- Zn2HfSiO6 in P2_1/c: SevenNet-0 (machine-learned potential) G_VRH 95.97 GPa, Young's modulus (Voigt–Reuss–Hill average) 251.4 GPa, Voigt-Reuss-Hill Poisson ratio ν_VRH 0.310, polycrystalline longitudinal sound velocity 6.955 km s⁻¹, S-wave velocity of the polycrystalline material 3.652 km s⁻¹, Debye characteristic temperature from elastic data 564.4 K